DFT results

gaseous TiF4(NMe3)⁺, doublet, in loosely held pieces, cation of: tetrafluoro(trimethylamine)titanium by ωB97X-D3(BJ) -> Ti Hirshfeld charge 0.84 e, lowest Hirshfeld partial charge on any F atom -0.21 e, highest Hirshfeld charge on any F atom -0.18 e, net Hirshfeld spin population at the Ti site 0.01, Hirshfeld spin population ρ_spin of each F 0.00
a-InGaZnO (In:Ga:Zn = 4:1:1), O atom (of a hydroxyl; neighbours Zn at 2.05 Å (which has 4 O), In at 2.16 Å (6 O), In at 2.16 Å (6 O); H at 1.015 Å; 1.01 Å from the defect) at interstitial H (charge +1; as a hydroxyl; nearest metals Zn at 2.2 Å, Zn at 2.3 Å, In at 2.7 Å, In at 2.7 Å and In at 2.8 Å) by r2SCAN meta-GGA (remark: not checked against measurements; a learned potential made the glass; includes a lasting rearrangement of the glass; without the cell's charged background, about 0.2 eV higher per unit of positive charge; with the core hole its sign may differ) -> initial-state O 1s core-level shift (CLS) from the mean O binding energy in the defect-free film 0.63 eV, initial-state O 1s core-level binding energy shift relative to the same atom in the defect-free structure 0.66 eV
(023) twin boundary of TiSi2 in its C54 structure, a < b < c by r2SCAN meta-GGA -> distance from the center of the largest interstitial hole to the nearest nucleus 2.14 angstrom
pristine GaN(10-10), C atom (in C4H12NSi; bonded to 3 H and Si; one of 2 alike) of reacted SiMe3(NMe2) (split into C4H12NSi (on Ga and N) and CH3 (on Ga)), coverage = 1.01/nm2 by PBEsol ΔSCF on r2SCAN+rVV10 geometries (remark: its lab check passed, but had no case like this; other products may be lower) -> carbon 1s ionisation energy referred to the adsorbate-free surface's vacuum level after calibration against a single measured line 289.41 eV
gas-phase dissociation SiF2(NHMe)⁻ → SiF2⁻ + NHMe by ωB97M-V//ωB97X-D3(BJ) (remark: not checked against measurements) -> ΔE_diss(0 K) 3.72 eV
Ge-doped InP (F-43m, 6.25% of P sites substituted, 1.2×10²¹ cm⁻³), periodic doping, neutral charge state, lattice vectors held at pristine r2SCAN+rVV10 values, SOC off by r2SCAN meta-GGA (remark: not checked against measurements) -> dopant-induced VB edge shift (host-core reference) 0.271 eV, Bloch spectral weight of the VB edge 84 %, Ge character at the top of the valence band 13 %, EC(doped) − EC(undoped) with the host cores aligned 0.134 eV, Bloch spectral weight of the CB edge 97 %, percentage contribution of germanium to the conduction band minimum (CBM) 2.3 %
m-hafnium oxide, tantalum at an interstitial site by HSE06 hybrid DFT (remark: a lower state may be missing; this method missed its lab check on levels) -> emission FWHM at 300 K for hole capture in charge state +3 0.63 eV
sublimation Ga2(tBu-dad)2H2(s) → Ga2(tBu-dad)2H2(g), ordered representation of a disordered molecular crystal, in space group P21/c, primitive cell containing 2 formula units by r2SCAN+rVV10//rev-vdW-DF2 (remark: the same calculation in rev-vdW-DF2 missed its lab check on differences between like compounds) -> vibrationless sublimation energy Δ_subE at 0 K 138.1 kJ/mol, enthalpy of sublimation at 298 K, estimated as the static sublimation energy minus 2RT 133.1 kJ/mol